Computed values

Sn(NMe2)4 adsorbed on bare TiN(100), molecularly adsorbed at 0.86 per nm²; rev-vdW-DF2 (remark: at best metastable, as a reacted form is lower in r2SCAN+rVV10); shortest adsorbate–surface N–Ti distance 2.54 angstrom